First-principles data

When LiLaTi2O6 [I-42m] is calculated with BLYP, the formation energy is -3.2 eV/atom.
We ran DFT-LDA on HfZrO4 [Pmmn] (-1% uniaxial strain along [100]) (remark: doubtful) and found that its hole mass (harmonic mean over directions) is 1.143 m_e.